Computed values

1. Ag3AuCd2O8 (P-1): optB88-vdW (remark: doubtful: it includes the strain energy of another functional's geometry) formation energy per atom -0.67 eV atom⁻¹
2. VMn2Al5 (I4/mmm): RPA@PBEsol (remark: doubtful: it includes the strain energy of another functional's geometry) formation energy per atom -0.26 eV atom⁻¹
3. Mn2Ni9Sb (P4/mmm): SevenNet-0 (machine-learned potential) formation energy per atom -0.10 eV atom⁻¹
4. Sr5Ca (P4/mmm): r2SCAN formation energy per atom 0.01 eV atom⁻¹
5. Nb2Co3NiSi6 (R3m): mBEEF (remark: doubtful: it includes the strain energy of another functional's geometry) formation energy per atom -0.29 eV atom⁻¹
6. Hf2Ni2GaBi (P-4m2): SCAN (remark: doubtful: it includes the strain energy of another functional's geometry) formation energy per atom -0.60 eV atom⁻¹
7. YZr2Au3 (P4/mmm): PET-OMAD-S (machine-learned potential) formation energy per atom -0.61 eV atom⁻¹
8. SrMgSb (I4/mmm): PBEsol formation energy per atom -0.76 eV atom⁻¹
9. HfZr2Se6 (P-3m1): LDA (remark: doubtful: it relaxed to a cell whose proportions differ from the given one's by over 8%) formation energy per atom -1.04 eV atom⁻¹
10. SrMgGe4 (P6/mmm): r2SCAN formation energy per atom -0.18 eV atom⁻¹
11. FeIrPdGa (F-43m): r2SCAN+rVV10 formation energy per atom -0.35 eV atom⁻¹
12. WRh (Pmma): N12 formation energy per atom -0.16 eV atom⁻¹